monoclinic zirconia, complex of an O vacancy and a F-on-O substitution, charge 0, spin 1/2, on the O site with 4 Zr at a mean 2.21 Å and the O site with 3 Zr at a mean 2.09 Å, about C1 symmetry, nucleus: Zr with 5 O at 2.11 to 2.23 Å and 1 F at 2.23 Å, with the most spin | PBEsol on HSE06 geometries (remark: not checked against measurements) | CQ(⁹¹Zr): -41.9 MHz
HZO [Pc], complex of a H interstitial and an O vacancy, polar orthorhombic phase, Hf and Zr in alternate (001) planes, charge -2, spin 1/2, on the O site with 1 Hf and 2 Zr at a mean 2.11 Å, about C1 symmetry, nucleus: Zr with 1 H at 1.99 Å and 6 O at 2.12 to 2.48 Å, with the most spin | HSE06 hybrid DFT (remark: not checked against measurements) | CQ(⁹¹Zr): 21.7 MHz | η_EFG: 0.66